Calculated properties

compound  case  theory  remark  result
β-Ga₂O₃  F–Ti complex (FO–TiGa), charge +1, spin 1/2, on the O site with 3 Ga at a mean 1.91 Å and the Ga site with 6 O at a mean 2.00 Å, about C1 symmetry, nucleus: Ga with 4 O at 1.83 to 1.86 Å, 3.34 Å from the atom with the most spin  DD-PBE0 on HSE06 geometries  the sign means little, as η is near 1  quadrupole coupling eQVzz/h of ⁶⁹Ga 15.9 MHz
hexagonal GaN  Ga-site Cr (CrGa), charge -1, spin 2, about C3v symmetry, nucleus: Ga with 4 N at 1.89 to 1.96 Å, 3.2 Å from the atom with the most spin, mean of 6 alike  r2SCAN on HSE06 geometries  -  quadrupole coupling eQVzz/h of ⁶⁹Ga -13.5 MHz; net spin on the atom (in its Voronoi cell) 0.018 electrons